Simulation summary

1. F⁻ + C2H3⁺ ion-pair channel of gas-phase C2H3F under electron impact, parent molecule: fluoroethylene: ωB97M-V//ωB97X-D3(BJ) (remark: not checked against measurements) minimum energy thermochemically required for the reaction at 0 K 10.47 eV